Computed values

r2SCAN predicts that ScMgZr2 (P4mm) has an elastic constant C11 of 109 GPa, an elastic constant C12 of 31.3 GPa, an elastic constant C13 of 59.0 GPa, an elastic constant C33 of 82.0 GPa, an elastic constant C44 of 53.3 GPa and an elastic constant C66 of 15.8 GPa.
HSE06 predicts that Np2AsON (P3m1) has a theoretical smallest direct band-gap energy E_g,dir of 1.18 eV.